DFT results

Formula, System, Functional, Remark, Result
"dehydrated a-SiO2 (1.4 free OH nm⁻², strained and exposed Si)", "reaction SiMe3(NMe2) → SiMe3* + NMe2* (opening one of the surface's Si-O bonds; SiMe3(NMe2) = (dimethylamino)trimethylsilane), 1.45 nm² surface unit cell, gas-phase pressure of 10 Pa", transition-state theory on ωB97M-V//r2SCAN+rVV10, r2SCAN+rVV10 missed its lab check on sticking probabilities; a lower path may exist; an unconfirmed saddle; one patch of a glass that a learned potential made; the slab has a lower form; with estimated vibrations, "log10 of the net turnover frequency in s⁻¹ at 150 °C, neglecting competing reactions 3.8; log10 of the net turnover frequency in s⁻¹ at 250 °C, neglecting competing reactions 4.3; log10 of the net turnover frequency in s⁻¹ at 350 °C, neglecting competing reactions 4.3; log10 of the net turnover frequency in s⁻¹ at 450 °C, neglecting competing reactions 4.2"
non-crystalline HfO2 with 6.7 surface OH groups per square nanometer, "reaction O-H* + HfCp(NMe2)3 → O-Hf(C5H5)(NMe2)2* + HNMe2 (HfCp(NMe2)3 = (cyclopentadienyl)tris(dimethylamido)hafnium) at a full inhibitor layer of bis(dimethylamino)dimethylsilane (bound by SiMe2(NMe2)2 + H* → SiC4H12N* + C2H7N; 1.7 per nm²), less one molecule per cell,, 1.19 nm² surface unit cell, gas-phase pressure of 10 Pa", transition-state theory on optB88-vdW//r2SCAN+rVV10, "not checked against measurements; from a constrained structure, not a true saddle; one patch of a glass that a learned potential made; with estimated vibrations", "log10 of the net turnover frequency in s⁻¹ at 150 °C, neglecting competing reactions 2.0; log10 of the net turnover frequency in s⁻¹ at 250 °C, neglecting competing reactions 3.0; log10 of the net turnover frequency in s⁻¹ at 350 °C, neglecting competing reactions 1.9"
amorphous Si3N4 with surface densities of 4.3 NH2 and 4.3 NH per nm², "reaction RuO4 → RuO4* (in which the surface's Si-N bond parts) at a full inhibitor layer of octylphosphonic acid (bound by OctPO3H2 + NH2* → PC8H18O3* + NH3; 4.3 per nm²), less one molecule per cell,, 1.16 nm² surface unit cell, gas-phase pressure of 10 Pa", transition-state theory on HSE06-D3(BJ)//r2SCAN+rVV10, "not checked against measurements; a structure isn't fully relaxed; from a constrained structure, not a true saddle; its edge-sharing tetrahedra may be unusually reactive; its electronic state is in doubt; one patch of a glass that a learned potential made; other bonds change too; the final products' energy is unknown; the reference layer relaxed to a lower form; the slab has a lower form; with estimated vibrations", "log10 of the net turnover frequency in s⁻¹ at 150 °C, neglecting competing reactions -58.8; log10 of the net turnover frequency in s⁻¹ at 250 °C, neglecting competing reactions -47.4; log10 of the net turnover frequency in s⁻¹ at 350 °C, neglecting competing reactions -39.6"
bare Ru(0001), "reaction [C5H6O2]H* + RuCpEt(CO)2 → [C5H6O2]Ru(C5H5)(CO)2* + C2H6 (RuCpEt(CO)2 = dicarbonyl(cyclopentadienyl)(ethyl)ruthenium) at a full inhibitor layer of acetylacetone (enol) (bound by Hacac → C5H7O2* + ½ H2; 2.5 per nm²), 1.57 nm² cell, gas at 10 Pa", transition-state theory on r2SCAN+rVV10, not checked against measurements; an upper limit; assumes that the by-product leaves freely; the final products' energy is unknown; with estimated vibrations, "log10 of the net turnover frequency in s⁻¹ at 150 °C, neglecting competing reactions -17.4; log10 of the net turnover frequency in s⁻¹ at 250 °C, neglecting competing reactions -14.6; log10 of the net turnover frequency in s⁻¹ at 350 °C, neglecting competing reactions -12.7"